First-principles data

Q: What does HSE06 on r²SCAN geometries give for a Ga atom (bonded to 4 O at 1.84 to 1.87 Å) in In-Ga-Zn oxide (amorphous, 2:3:1 metal atomic ratio) (pristine, quenched model 3) (remark: such values missed their lab check; a learned potential made the glass)?
A: The quadrupole coupling C_Q of ⁷¹Ga is -14.0 MHz.

Task: estimate the LAK on r²SCAN geometries result for a Ga atom (bonded to 4 O; 3.97 Å from the defect) at an O vacancy holding one H (charge +1; as H on metal; the missing O was bonded to 1 In and 2 Ga; nearest metals Ga at 1.7 Å, In at 2.2 Å, Ga at 2.4 Å, In at 3.2 Å and Ga at 3.6 Å) in amorphous In-Ga-O with In:Ga = 1:2 (remark: such values missed their lab check; a learned potential made the glass).
Answer: quadrupole coupling C_Q of ⁷¹Ga -18.3 MHz

Q: What does DFT (r2SCAN) give for a Ga atom (bonded to 4 O at 1.82 to 1.88 Å) in amorphous Ga-Zn-O with Ga:Zn = 2:1 (pristine, quenched model 4) (remark: such values missed their lab check; a learned potential made the glass; the sign means little, as η is near 1)?
A: The quadrupole coupling C_Q of ⁷¹Ga is 13.3 MHz and the field-gradient asymmetry η is 0.98.

Task: estimate the HSE06 on r²SCAN geometries result for a Ga atom (bonded to 4 O; 3.76 Å from the defect) at interstitial H (charge +1; as a hydroxyl; nearest metals Ga at 2.5 Å, Ga at 2.5 Å, Ga at 2.8 Å, Zn at 3.1 Å and Zn at 3.3 Å) in amorphous Ga-Zn oxide (Ga:Zn = 5:1) (remark: such values missed their lab check; a learned potential made the glass).
Answer: quadrupole coupling C_Q of ⁷¹Ga 9.9 MHz

Q: What does HSE06 on r²SCAN geometries give for a Ga atom (bonded to 4 O; 2.67 Å from the defect) at interstitial H (charge +1; as a hydroxyl; nearest metals Ga at 2.3 Å, Ga at 2.4 Å, Ga at 2.7 Å, Ga at 2.8 Å and In at 2.9 Å) in amorphous In-Ga-O with In:Ga = 1:1 (remark: such values missed their lab check; a learned potential made the glass)?
A: The quadrupole coupling C_Q of ⁷¹Ga is -23.0 MHz.

Q: What does HSE06 on r²SCAN geometries give for a Ga atom (bonded to 4 O; 3.59 Å from the defect) at an O vacancy holding two H (charge +2; as one H on metal and a hydroxyl; the missing O was bonded to 3 Ga; nearest metals Ga at 1.7 Å, Ga at 2.1 Å, Ga at 2.9 Å, Ga at 3.3 Å and Ga at 3.4 Å) in amorphous Ga2O3 (remark: such values missed their lab check; a learned potential made the glass)?
A: The quadrupole coupling C_Q of ⁷¹Ga is -12.5 MHz.

Task: estimate the HSE06 on r²SCAN geometries result for a Ga atom (bonded to 4 O; 3.85 Å from the defect) at an O vacancy holding one H (charge -1; as H on metal; the missing O was bonded to 1 Ga and 2 Zn; nearest metals Zn at 1.4 Å, Ga at 1.6 Å, Zn at 2.3 Å, Zn at 3.2 Å and Zn at 3.3 Å) in amorphous Ga-Zn-O with Ga:Zn = 1:2 (remark: such values missed their lab check; a learned potential made the glass; metals trap two of the electrons, and in HSE06 such forms are almost never as stable as charge +1).
Answer: quadrupole coupling C_Q of ⁷¹Ga -11.4 MHz

Task: estimate the HSE06 on r²SCAN geometries result for a Ga atom (bonded to 4 O and 1 H; to 4 O without the defect; 1.72 Å from the defect) at interstitial H (charge -1; as H on metal; nearest metals Zn at 1.6 Å, Ga at 1.7 Å, Ga at 3.1 Å, Zn at 3.2 Å and Zn at 3.4 Å) in amorphous Ga-Zn oxide (Ga:Zn = 1:5) (remark: such values missed their lab check; a learned potential made the glass; usually not the lowest form at this charge).
Answer: quadrupole coupling C_Q of ⁷¹Ga 8.7 MHz

Task: estimate the LAK on r²SCAN geometries result for a Ga atom (bonded to 4 O; 2.82 Å from the defect) at interstitial H (charge +1; as a hydroxyl; nearest metals Zn at 2.4 Å, In at 2.5 Å, Zn at 2.6 Å, Ga at 2.8 Å and Zn at 3.5 Å) in In-Ga-Zn oxide (amorphous, 1:3:2 metal atomic ratio) (remark: such values missed their lab check; a learned potential made the glass).
Answer: quadrupole coupling C_Q of ⁷¹Ga 14.8 MHz

Task: estimate the LAK on r²SCAN geometries result for a Ga atom (bonded to 4 O; 3.91 Å from the defect) at an O vacancy with one H 4.1 Å away (charge -1; as H on metal; the missing O was bonded to 3 In and 1 Ga; the metals nearest to the vacant site are In at 1.6 Å, In at 1.7 Å, In at 2.5 Å, In at 3.3 Å and In at 3.4 Å) in In-Ga-Zn oxide (amorphous, 4:1:1 metal atomic ratio) (remark: such values missed their lab check; a learned potential made the glass; it may ionize in a larger cell; metals trap two of the electrons, and in HSE06 such forms are almost never as stable as charge +1).
Answer: quadrupole coupling C_Q of ⁷¹Ga -12.2 MHz

Q: What does LAK on r²SCAN geometries give for a Ga atom (bonded to 3 O and 1 H; to 4 O without the defect; 1.80 Å from the defect) at an O vacancy holding two H (charge +2; as one H on metal and a hydroxyl; the missing O was bonded to 2 Ga and 1 Zn; nearest metals Ga at 1.9 Å, Ga at 1.9 Å, Ga at 3.5 Å, Zn at 3.8 Å and Ga at 3.8 Å) in amorphous Ga-Zn oxide (Ga:Zn = 1:1) (remark: such values missed their lab check; a learned potential made the glass; includes a lasting rearrangement of the glass)?
A: The quadrupole coupling C_Q of ⁷¹Ga is 24.6 MHz.

Q: What does DFT (r2SCAN) give for a Ga atom (bonded to 4 O at 1.77 to 1.89 Å) in In-Ga-Zn oxide (amorphous, 1:3:6 metal atomic ratio) (pristine, quenched model 6) (remark: such values missed their lab check; a learned potential made the glass)?
A: The quadrupole coupling C_Q of ⁷¹Ga is -19.4 MHz and the field-gradient asymmetry η is 0.47.